First-principles data

We ran HSE06-D3(BJ)//r2SCAN+rVV10 on the etch step (*O)2(*S)SiF + HF(g) + H2O(g) → (*O)2SiF2 + *SH + H2O(g) (HF breaking the Si-S back bond, with H2O as the proton's relay; S in place of one of the site's O neighbours) on α-cristobalite SiO2(101) with 4.9 single silanols per nm² (1.63 nm² cell) and found that its calculated initial thin-slab band gap including surface states is 6.44 eV, its highest occupied level of the slab relative to the vacuum level before reaction is -7.88 eV, its slab LUMO energy vs. vacuum before the reaction step is -1.44 eV, its calculated gap between the highest occupied and lowest unoccupied levels of the thin slab at the TS, including surface states is 6.78 eV, its calculated thin-slab E$_{gap}$ incl. surface states after reaction and desorption of any volatile product is 6.42 eV and its highest occupied energy level of the slab relative to vacuum after the reaction step and removal of any gaseous product is -7.83 eV.
We ran HSE06-D3(BJ)//r2SCAN+rVV10 on the etch step (*O)(*Si)(*SiH)SiH + HCl(g) → (*Si)(*SiH)SiHCl + *OH (HCl breaking the Si-O back bond; O inserted in one of its back bonds) on H/Si(100)-(2×1) with H-Si-Si-H dimers (1.18 nm² cell) (remark: its k-points omit Γ, so the gap may be too wide) and found that its calculated initial thin-slab band gap including surface states is 2.29 eV, its highest occupied level of the slab relative to the vacuum level before reaction is -5.59 eV, its slab LUMO energy vs. vacuum before the reaction step is -3.31 eV, its calculated gap between the highest occupied and lowest unoccupied levels of the thin slab at the TS, including surface states is 2.29 eV and its calculated energy gap E$_g$ of the thin slab with its surface states after reaction, before product desorption is 2.30 eV.
When the etch step (*N)2(*NH)Si(OH) + H2O(g) → (*N)2Si(OH)2···*NH2 (H2O adding across the Si-N back bond (to *NH)) on β-Si$_3$N$_4$(0001) with a mixed termination of 6.0 OH nm⁻² and 6.0 NH nm⁻² (1.50 nm² cell) is calculated with HSE06-D3(BJ)//r2SCAN+rVV10 (remark: one edge is a state of the slab's back; the surface is metastable, as it has a lower form), the calculated initial thin-slab band gap including surface states is 5.02 eV, the highest occupied level of the slab relative to the vacuum level before reaction is -7.26 eV, the slab LUMO energy vs. vacuum before the reaction step is -2.24 eV, the calculated gap between the highest occupied and lowest unoccupied levels of the thin slab at the TS, including surface states is 5.01 eV and the calculated energy gap E$_g$ of the thin slab with its surface states after reaction, before product desorption is 5.02 eV.
We ran HSE06-D3(BJ)//r2SCAN+rVV10 on the etch step (*Ge)(*GeH)(*Si)Si(OH) + H2O(g) → (*Ge)(*Si)Si(OH)2 + *GeH2 (H2O breaking the Si-Ge dimer bond) on Si0.5Ge0.5(100), with OH on each dimer's Si and H on its Ge, on alternate sides of the row (at the Si that starts bonded to O at 1.66, Si at 2.36, Ge at 2.40 and Ge at 2.46 Å, whose 2.46 Å bond breaks, 1.22 nm² cell) (remark: its k-points omit Γ, so the gap may be too wide; one random arrangement of the alloy) and found that its calculated initial thin-slab band gap including surface states is 1.89 eV, its highest occupied level of the slab relative to the vacuum level before reaction is -4.99 eV, its slab LUMO energy vs. vacuum before the reaction step is -3.10 eV, its calculated gap between the highest occupied and lowest unoccupied levels of the thin slab at the TS, including surface states is 1.87 eV and its calculated energy gap E$_g$ of the thin slab with its surface states after reaction, before product desorption is 1.95 eV.